Relaxed structures from a DFT study of Al on Zn's site at the threading mixed (a+c) dislocation in ZnO (P63mc)

They can include metastable forms and reference structures, such as a clean host or a free molecule. Learned potentials proposed many of the starting structures, and made any amorphous part.

The defect in the dipole's cell (AlO336Zn335, charge +1), relaxed in r2SCAN:
672
Lattice="19.4025 -19.5811 2.2742 19.1206 19.5811 -3.3933 0 0 10.4225" pbc="T T T"
O 21.896 9.297 -1.962
O 17.092 12.111 -1.999
O 23.552 12.125 -1.991
O 20.342 12.105 -1.924
O 15.6 14.988 -1.921
Zn 28.36 7.485 -1.767
O 18.887 14.915 -1.808
O 22.129 14.927 -1.816
Zn 26.731 10.249 -1.616
Zn 13.812 10.283 -1.649
O 17.628 17.709 -1.594
O 20.853 17.713 -1.602
Zn 15.41 7.351 -1.512
Zn 26.891 4.735 -1.361
Zn 25.158 7.481 -1.427
Zn 17.02 10.207 -1.417
Zn 23.517 10.257 -1.39
Zn 15.46 13.058 -1.432
Zn 25.184 13.057 -1.408
Zn 18.694 7.415 -1.311
Zn 21.953 7.451 -1.282
Zn 20.28 10.223 -1.327
Zn 18.715 13.007 -1.289
Zn 21.962 13.036 -1.281
Zn 20.518 4.661 -1.107
Zn 23.742 4.675 -1.147
Zn 17.257 15.799 -1.143
Zn 20.52 15.818 -1.118
Zn 35.736 0.896 -0.955
Zn 28.899 2.09 -1.024
Zn 32.523 1.319 -0.932
Zn 25.76 1.91 -0.906
Zn 19.265 18.609 -0.877
Zn 19.359 1.899 -0.827
Zn 22.561 1.897 -0.835
Zn 30.645 -0.529 -0.719
O 32.919 4.768 -0.662
Zn 24.525 -0.892 -0.515
Zn 27.694 -0.841 -0.522
O 8.449 1.942 -0.522
O 11.652 1.887 -0.54
Zn 34.597 3.751 -0.425
O 7.219 4.708 -0.291
Zn 26.577 -3.67 -0.163
Zn 13.009 0.558 -0.226
O 31.689 -4.405 -0.122
O 10.551 4.628 -0.13
O 9.031 7.484 -0.085
Zn 3.648 0.914 0.03
Zn 6.847 0.93 0.007
Zn 10.028 0.876 -0.009
O 29.866 4.777 0.029
Zn 17.03 -3.748 0.142
Zn 29.854 -3.544 0.054
O 10.698 10.332 0.062
Zn 28.38 -6.431 0.161
Zn 5.587 3.732 0.242
O 12.306 7.393 0.17
O 28.262 7.533 0.199
Zn 8.834 3.713 0.301
O 13.957 4.408 0.349
O 13.866 10.316 0.346
Zn 31.574 4.046 0.445
Zn 7.366 6.542 0.432
O 26.659 10.296 0.353
Zn 31.608 -6.338 0.49
O 33.811 -1.767 0.527
Zn 12.126 3.571 0.51
O 15.47 7.367 0.488
O 25.118 7.484 0.542
O 12.34 -4.735 0.63
O 26.857 4.704 0.605
Zn 10.595 6.468 0.601
Zn 29.934 6.643 0.625
O 17.05 10.238 0.572
O 23.48 10.284 0.584
O 15.497 13.124 0.558
O 25.118 13.116 0.566
Zn 15.579 -6.582 0.679
O 18.717 7.408 0.676
O 21.949 7.444 0.695
O 20.277 10.243 0.653
O 18.714 13.053 0.694
O 21.927 13.082 0.696
O 10.739 -7.497 0.796
O 17.251 4.551 0.774
O 23.748 4.641 0.829
Zn 12.229 9.28 0.801
Zn 28.33 9.387 0.814
O 17.251 15.876 0.843
Zn 33.312 -3.711 0.888
O 28.99 1.964 0.946
O 20.535 4.62 0.878
Zn 13.824 6.325 0.937
O 20.484 15.879 0.865
Zn 14.044 -3.937 1.036
O 35.75 0.962 1.02
O 32.601 1.291 1.036
Zn 13.791 12.196 0.983
O 22.594 1.842 1.149
O 25.807 1.849 1.078
Zn 26.772 6.596 1.085
Zn 15.396 9.264 1.08
Zn 25.121 9.352 1.127
O 19.221 18.675 1.102
O 7.588 -7.472 1.183
Zn 12.42 -6.596 1.214
O 9.293 -4.692 1.204
O 30.637 -0.593 1.219
O 16.17 1.719 1.178
O 19.382 1.828 1.16
Zn 28.49 3.839 1.167
Zn 17.064 12.101 1.225
Zn 23.564 12.13 1.247
Zn 17.075 6.47 1.254
Zn 23.579 6.535 1.321
Zn 18.654 9.295 1.255
Zn 21.908 9.322 1.273
Zn 20.336 12.098 1.306
Zn 15.547 14.951 1.284
Zn 10.816 -9.347 1.399
O 27.728 -0.925 1.449
Zn 35.49 -0.947 1.431
Zn 15.583 3.623 1.353
Zn 20.345 6.52 1.373
Zn 18.877 14.876 1.414
Zn 22.12 14.904 1.417
O 6.195 -4.638 1.467
O 11.328 -1.951 1.508
O 14.925 -1.376 1.549
O 21.351 -0.965 1.492
O 24.561 -0.958 1.465
Zn 25.368 3.736 1.477
O 34.527 3.858 1.532
O 18.127 -1.025 1.553
Zn 32.509 -0.664 1.606
Zn 18.901 3.722 1.551
Zn 22.162 3.731 1.577
Zn 17.637 17.652 1.639
Zn 20.848 17.672 1.63
Zn 9.249 -6.577 1.698
O 4.951 -1.835 1.748
O 8.16 -1.824 1.65
O 12.967 0.587 1.729
Zn 10.944 -3.84 1.755
O 23.363 -3.752 1.781
O 26.632 -3.745 1.828
Zn 27.463 1.007 1.787
Zn 30.719 1.518 1.798
Zn 34.237 1.952 1.837
O 20.14 -3.763 1.858
Zn 17.826 0.902 1.921
Zn 21.001 0.942 1.893
Zn 24.218 0.951 1.858
O 20.127 -14.905 2.044
O 23.351 -14.886 1.959
O 21.908 -6.548 2.031
O 25.154 -6.534 2.008
O 3.665 0.955 2.011
O 6.872 0.982 1.986
O 10.045 0.953 1.964
O 21.898 -12.121 2.114
O 25.148 -12.095 2.082
O 23.572 -9.326 2.099
O 26.837 -9.295 2.143
O 28.428 -6.468 2.149
O 16.968 -3.886 2.103
Zn 7.822 -3.715 2.083
O 29.966 -3.647 2.052
Zn 14.852 0.631 2.099
O 20.343 -9.346 2.209
O 18.696 -6.595 2.224
Zn 4.629 -3.725 2.229
Zn 22.968 -1.853 2.207
Zn 26.168 -1.84 2.208
Zn 29.392 -1.723 2.187
O 5.607 3.779 2.227
O 16.979 -14.847 2.259
O 18.692 -12.102 2.292
Zn 19.77 -1.861 2.268
Zn 13.05 -1.458 2.33
Zn 9.824 -0.974 2.337
O 31.39 3.656 2.274
O 8.876 3.782 2.292
Zn 19.845 -18.701 2.36
Zn 16.586 -1.975 2.366
Zn 6.582 -0.923 2.424
O 7.388 6.583 2.415
O 17.118 -9.336 2.485
O 31.681 -6.308 2.493
Zn 21.771 -4.646 2.523
Zn 24.991 -4.628 2.498
Zn 3.355 -0.942 2.479
O 12.208 3.677 2.514
Zn 21.767 -15.882 2.55
O 15.491 -12.082 2.631
O 15.489 -6.551 2.644
Zn 28.28 -4.546 2.629
Zn 33.062 4.641 2.602
O 10.637 6.509 2.59
O 29.859 6.52 2.592
Zn 18.581 -15.917 2.68
Zn 23.538 -13.058 2.678
Zn 25.204 -10.233 2.732
Zn 23.541 -7.443 2.675
Zn 26.781 -7.403 2.718
Zn 18.633 -4.695 2.703
Zn 11.731 1.74 2.679
Zn 2.072 1.849 2.74
Zn 5.279 1.882 2.703
Zn 8.489 1.874 2.709
Zn 20.326 -13.084 2.779
Zn 21.984 -10.269 2.772
Zn 28.441 -10.224 2.838
Zn 20.353 -7.473 2.792
O 12.273 9.291 2.797
O 28.261 9.314 2.781
O 13.92 -9.313 2.905
Zn 30.028 -7.351 2.93
O 13.845 -3.671 2.889
O 33.402 -3.553 2.873
Zn 7.237 4.678 2.933
O 13.878 6.328 2.941
Zn 17.157 -13.046 3.034
Zn 18.784 -10.259 2.965
O 13.848 12.204 2.985
O 12.314 -12.056 3.114
Zn 17.167 -7.47 3.086
Zn 31.581 -4.395 3.075
O 28.367 3.694 3.135
Zn 10.534 4.582 3.08
O 26.701 6.514 3.054
Zn 9.006 7.476 3.133
O 15.436 9.254 3.077
O 25.08 9.312 3.097
O 12.33 -6.511 3.183
Zn 15.504 -4.661 3.191
O 17.108 6.434 3.245
O 18.667 9.283 3.24
O 21.895 9.298 3.25
O 17.085 12.12 3.218
O 23.551 12.125 3.22
Zn 15.597 -10.243 3.315
Zn 30.052 4.695 3.276
O 23.54 6.477 3.297
Zn 10.653 10.333 3.277
O 20.341 12.105 3.287
O 15.559 15.018 3.304
O 10.731 -9.285 3.367
O 35.445 -0.88 3.394
O 15.646 3.547 3.36
O 20.339 6.478 3.354
Zn 12.24 7.377 3.378
Zn 28.362 7.482 3.444
O 18.883 14.915 3.402
O 22.128 14.926 3.396
Zn 13.999 -12.98 3.481
O 25.296 3.647 3.452
O 18.907 3.656 3.541
Zn 13.842 4.402 3.529
Zn 14.004 -7.467 3.55
O 32.432 -0.608 3.557
O 22.127 3.659 3.559
Zn 26.731 10.248 3.595
Zn 13.811 10.287 3.561
O 17.637 17.715 3.629
O 20.86 17.711 3.614
O 9.161 -6.503 3.667
O 10.802 -3.703 3.72
Zn 15.41 7.353 3.699
Zn 12.408 -10.212 3.769
O 24.151 0.863 3.841
O 27.373 0.902 3.776
O 30.622 1.341 3.768
O 34.232 2.073 3.813
Zn 26.888 4.738 3.849
Zn 25.157 7.482 3.785
Zn 17.017 10.212 3.794
Zn 23.516 10.257 3.822
Zn 15.45 13.075 3.769
Zn 25.184 13.057 3.804
Zn 12.508 -4.675 3.879
Zn 33.813 -1.873 3.915
O 17.785 0.83 3.898
O 20.955 0.864 3.873
Zn 18.692 7.417 3.901
Zn 21.952 7.452 3.93
Zn 20.28 10.223 3.884
Zn 18.715 13.009 3.923
Zn 21.962 13.036 3.931
Zn 10.838 -7.449 4.043
Zn 17.212 4.602 3.982
Zn 17.251 15.806 4.046
O 7.729 -3.633 4.055
O 14.773 0.578 4.059
Zn 20.516 4.662 4.104
Zn 23.74 4.676 4.065
Zn 20.518 15.817 4.093
O 4.565 -3.658 4.206
O 19.72 -1.936 4.246
O 22.924 -1.924 4.187
O 26.133 -1.918 4.188
O 29.32 -1.871 4.178
Zn 28.886 2.096 4.187
O 19.848 -18.653 4.339
O 16.588 -2.102 4.344
O 12.963 -1.322 4.294
O 9.731 -0.881 4.324
Zn 35.746 0.886 4.263
Zn 32.542 1.288 4.265
Zn 25.755 1.911 4.305
Zn 19.272 18.612 4.329
Zn 7.63 -7.454 4.428
O 6.506 -0.846 4.405
Zn 16.153 1.851 4.388
Zn 19.358 1.899 4.384
Zn 22.559 1.897 4.376
O 21.77 -15.84 4.53
Zn 9.328 -4.717 4.452
O 21.716 -4.692 4.499
O 24.97 -4.667 4.482
O 3.298 -0.876 4.459
Zn 30.648 -0.525 4.479
O 28.306 -4.587 4.629
O 32.912 4.763 4.553
O 18.563 -15.857 4.656
O 23.537 -13.023 4.656
O 21.958 -10.253 4.747
O 25.209 -10.214 4.714
O 23.52 -7.452 4.653
O 26.801 -7.406 4.706
O 18.538 -4.758 4.67
Zn 6.194 -4.656 4.707
Zn 11.249 -2.073 4.749
Zn 21.328 -0.894 4.719
Zn 24.525 -0.892 4.695
Zn 27.692 -0.836 4.687
O 2.018 1.904 4.718
O 5.232 1.938 4.682
O 8.451 1.943 4.689
O 11.652 1.888 4.672
O 20.3 -13.049 4.754
O 28.475 -10.202 4.827
O 20.293 -7.488 4.762
Zn 14.894 -1.299 4.781
Zn 18.109 -0.915 4.776
Zn 34.6 3.758 4.787
O 18.728 -10.254 4.934
O 30.094 -7.342 4.932
Zn 8.126 -1.875 4.88
O 7.22 4.71 4.92
O 17.099 -13.012 5
Zn 23.337 -3.688 5.008
Zn 26.582 -3.668 5.047
Zn 4.932 -1.871 4.979
Zn 13.01 0.558 4.986
Zn 18.279 -17.751 5.113
O 17.073 -7.512 5.053
O 15.348 -4.774 5.145
O 31.716 -4.377 5.117
Zn 20.14 -3.683 5.09
O 10.552 4.63 5.081
O 9.034 7.489 5.126
Zn 23.394 -14.915 5.192
Zn 25.134 -6.485 5.238
Zn 3.651 0.913 5.241
Zn 6.849 0.931 5.218
Zn 10.029 0.877 5.202
O 29.874 4.768 5.242
Zn 20.198 -14.937 5.282
Zn 25.156 -12.096 5.312
O 15.51 -10.276 5.281
Zn 23.58 -9.3 5.333
Zn 21.915 -6.495 5.266
Zn 29.87 -3.537 5.256
O 10.705 10.345 5.275
O 13.893 -13.058 5.445
Zn 21.937 -12.122 5.352
Zn 26.817 -9.275 5.369
Zn 28.381 -6.428 5.373
Zn 17.03 -3.748 5.353
O 12.307 7.398 5.381
O 28.264 7.53 5.41
Zn 17.079 -14.897 5.504
Zn 18.762 -12.113 5.536
Zn 20.381 -9.32 5.45
O 13.895 -7.521 5.515
Zn 18.734 -6.539 5.468
Zn 5.589 3.733 5.453
Zn 8.835 3.714 5.513
O 13.957 4.41 5.56
Zn 7.368 6.545 5.643
O 13.867 10.328 5.559
O 26.659 10.295 5.564
O 12.318 -10.273 5.734
Zn 17.184 -9.345 5.729
Zn 31.617 -6.317 5.697
Zn 12.126 3.572 5.721
Zn 31.575 4.01 5.655
O 15.469 7.371 5.699
O 12.339 -4.737 5.841
O 26.854 4.707 5.816
Zn 10.596 6.471 5.812
Zn 29.936 6.636 5.832
O 25.117 7.485 5.753
O 17.047 10.247 5.782
O 23.479 10.285 5.795
O 25.118 13.116 5.778
O 15.491 13.158 5.763
Zn 15.579 -12.132 5.877
Zn 15.579 -6.584 5.891
O 33.815 -1.739 5.914
O 18.716 7.412 5.887
O 21.947 7.445 5.906
O 20.276 10.244 5.864
O 18.713 13.056 5.906
O 21.925 13.084 5.908
O 10.739 -7.499 6.008
O 17.25 4.553 5.985
O 23.746 4.643 6.04
Zn 12.232 9.286 6.012
Zn 28.33 9.384 6.025
O 17.27 15.885 6.036
Zn 33.312 -3.628 6.137
O 20.534 4.622 6.089
Zn 13.824 6.327 6.148
O 20.485 15.885 6.076
Zn 14.005 -9.358 6.15
Zn 14.044 -3.939 6.247
O 32.58 1.337 6.244
O 28.966 1.973 6.159
Zn 13.797 12.207 6.197
O 35.754 0.955 6.262
O 25.798 1.85 6.289
Zn 26.771 6.599 6.297
Zn 15.396 9.267 6.291
Zn 25.12 9.353 6.339
O 19.189 18.68 6.311
Zn 12.419 -12.113 6.359
O 7.588 -7.473 6.394
Zn 12.42 -6.598 6.426
O 9.293 -4.693 6.416
O 30.609 -0.553 6.44
O 16.17 1.72 6.389
O 19.381 1.828 6.371
O 22.591 1.843 6.36
Zn 28.486 3.847 6.38
Zn 17.057 12.111 6.432
Zn 17.074 6.472 6.465
Zn 23.578 6.536 6.533
Zn 18.651 9.299 6.465
Zn 21.907 9.323 6.484
Zn 20.335 12.098 6.518
Zn 23.562 12.131 6.459
Zn 15.584 14.965 6.509
Zn 10.817 -9.349 6.61
Zn 35.485 -0.954 6.633
Zn 15.583 3.624 6.564
Zn 20.343 6.522 6.584
Zn 18.884 14.876 6.627
Zn 22.12 14.907 6.628
O 6.195 -4.638 6.678
O 11.329 -1.952 6.719
O 21.35 -0.965 6.703
O 24.557 -0.958 6.676
O 27.716 -0.922 6.659
Zn 25.365 3.737 6.688
O 34.528 3.868 6.746
O 14.926 -1.374 6.76
O 18.127 -1.024 6.764
Zn 32.481 -0.619 6.765
Zn 18.899 3.723 6.762
Zn 22.16 3.732 6.788
Zn 20.833 17.679 6.839
Zn 9.25 -6.578 6.909
O 8.161 -1.825 6.862
O 12.967 0.587 6.941
Zn 17.631 17.639 6.852
Zn 10.944 -3.841 6.967
O 23.364 -3.753 6.993
O 26.636 -3.743 7.039
O 4.954 -1.836 6.96
Zn 27.451 1.007 7.001
Zn 30.694 1.53 6.993
Zn 34.233 1.963 7.031
O 18.218 -17.688 7.09
O 20.14 -3.763 7.069
Zn 17.825 0.902 7.132
Zn 20.999 0.943 7.105
Zn 24.212 0.951 7.07
O 23.353 -14.885 7.17
O 21.91 -6.548 7.242
O 25.158 -6.533 7.219
O 3.668 0.955 7.223
O 6.874 0.981 7.197
O 10.046 0.952 7.175
O 20.131 -14.9 7.254
O 21.9 -12.119 7.325
O 25.15 -12.093 7.293
O 23.574 -9.325 7.31
O 16.968 -3.885 7.314
Zn 7.822 -3.716 7.294
O 29.981 -3.63 7.263
Zn 14.852 0.632 7.31
O 20.344 -9.345 7.42
O 26.841 -9.291 7.354
O 18.696 -6.595 7.435
O 28.437 -6.46 7.362
Zn 4.628 -3.725 7.44
Zn 22.965 -1.854 7.418
Zn 26.161 -1.841 7.42
Zn 29.38 -1.713 7.392
O 5.609 3.779 7.438
O 16.981 -14.84 7.469
O 18.693 -12.099 7.503
Zn 19.769 -1.861 7.479
Zn 13.051 -1.459 7.542
Zn 9.825 -0.975 7.548
O 31.384 3.659 7.497
O 8.876 3.781 7.503
Zn 19.849 -18.702 7.567
Zn 16.586 -1.975 7.578
Zn 6.584 -0.923 7.636
O 7.388 6.582 7.626
O 17.117 -9.336 7.696
O 31.705 -6.265 7.704
Zn 21.772 -4.647 7.734
Zn 24.993 -4.628 7.708
Zn 3.36 -0.942 7.691
O 12.209 3.676 7.725
Zn 21.769 -15.881 7.761
O 15.488 -12.083 7.843
Zn 28.288 -4.538 7.837
Zn 33.056 4.649 7.808
O 10.637 6.508 7.8
O 29.857 6.526 7.8
Zn 18.584 -15.909 7.891
Zn 23.539 -13.056 7.889
Zn 25.207 -10.23 7.943
Zn 23.543 -7.442 7.886
Zn 26.788 -7.398 7.929
O 15.489 -6.551 7.856
Zn 18.634 -4.695 7.914
Zn 11.731 1.74 7.89
Zn 5.282 1.882 7.914
Zn 8.491 1.873 7.921
Zn 20.327 -13.08 7.99
Zn 21.986 -10.267 7.984
Zn 28.447 -10.217 8.048
Zn 20.354 -7.472 8.003
Zn 2.077 1.85 7.951
O 12.273 9.289 8.007
O 28.26 9.316 7.992
O 13.919 -9.312 8.116
Zn 30.045 -7.334 8.134
O 13.845 -3.671 8.099
Zn 7.238 4.677 8.145
Zn 17.157 -13.041 8.247
Zn 18.785 -10.257 8.176
O 13.878 6.328 8.152
O 13.851 12.201 8.196
O 12.313 -12.055 8.325
Zn 17.167 -7.47 8.297
Zn 31.579 -4.363 8.3
O 33.467 -3.345 8.284
Zn 10.534 4.582 8.292
O 26.703 6.512 8.266
Zn 9.006 7.475 8.344
O 15.437 9.251 8.287
O 25.081 9.311 8.309
O 12.33 -6.51 8.394
Zn 15.504 -4.66 8.402
O 28.371 3.689 8.352
O 18.67 9.28 8.449
Zn 15.596 -10.244 8.526
Zn 30.047 4.706 8.486
O 17.108 6.433 8.456
O 23.541 6.477 8.508
Zn 10.65 10.328 8.487
O 10.731 -9.285 8.578
O 15.646 3.547 8.571
O 20.34 6.477 8.565
Zn 12.24 7.376 8.589
Zn 13.995 -12.985 8.691
O 35.317 -0.956 8.66
O 25.299 3.646 8.663
Zn 13.842 4.401 8.74
Zn 14.004 -7.467 8.761
O 32.489 -0.654 8.768
O 18.908 3.656 8.753
O 22.129 3.659 8.77
O 9.16 -6.503 8.878
O 10.802 -3.703 8.931
Zn 12.408 -10.212 8.98
O 27.381 0.901 8.992
O 30.637 1.308 8.968
O 34.217 2.062 9.012
Zn 12.508 -4.675 9.09
Al 33.781 -1.76 9.145
O 17.785 0.83 9.11
O 20.956 0.864 9.085
O 24.154 0.863 9.053
Zn 17.212 4.601 9.193
Zn 10.837 -7.449 9.254
O 7.728 -3.633 9.266
O 14.773 0.579 9.271
O 4.565 -3.657 9.417
O 22.924 -1.924 9.398
O 26.133 -1.919 9.4
O 29.325 -1.874 9.382
O 19.855 -18.651 9.549
O 19.72 -1.936 9.458
O 12.963 -1.323 9.505
O 9.73 -0.881 9.535
Zn 7.63 -7.454 9.639
O 16.588 -2.102 9.555
O 6.502 -0.846 9.617
Zn 16.154 1.851 9.599
O 21.772 -15.839 9.741
Zn 9.327 -4.717 9.663
O 21.714 -4.692 9.71
O 24.967 -4.668 9.692
O 3.288 -0.875 9.671
O 28.298 -4.59 9.835
O 18.565 -15.853 9.869
O 23.537 -13.023 9.868
O 25.209 -10.215 9.924
O 23.519 -7.452 9.863
O 26.799 -7.407 9.916
O 18.538 -4.757 9.881
Zn 6.194 -4.655 9.918
Zn 21.328 -0.894 9.931
O 2.012 1.902 9.93
O 5.229 1.937 9.894
O 20.301 -13.047 9.966
O 21.958 -10.252 9.958
O 28.473 -10.205 10.037
O 20.293 -7.488 9.973
Zn 11.248 -2.073 9.96
Zn 14.894 -1.299 9.992
Zn 18.109 -0.915 9.987
O 18.728 -10.252 10.145
O 30.089 -7.35 10.133
Zn 8.124 -1.875 10.092
O 17.1 -13.009 10.213
Zn 23.335 -3.688 10.22
Zn 4.926 -1.869 10.19
Zn 18.288 -17.747 10.316
O 17.073 -7.511 10.265
Zn 20.139 -3.682 10.301
Zn 23.396 -14.915 10.403
Zn 25.133 -6.486 10.449
O 15.347 -4.773 10.356
Zn 20.201 -14.935 10.493
Zn 25.156 -12.097 10.523
O 15.51 -10.273 10.492
Zn 23.58 -9.3 10.544
Zn 21.914 -6.495 10.478
Zn 21.938 -12.121 10.563
Zn 26.816 -9.276 10.58
Zn 17.081 -14.892 10.716
O 13.891 -13.051 10.655
Zn 18.763 -12.111 10.747
Zn 20.381 -9.32 10.662
O 13.895 -7.52 10.726
Zn 18.734 -6.539 10.679
O 12.318 -10.27 10.946
Zn 17.185 -9.343 10.94
Zn 15.578 -12.129 11.087
Zn 14.006 -9.356 11.362
Zn 12.417 -12.109 11.57
O 18.207 -17.701 12.294
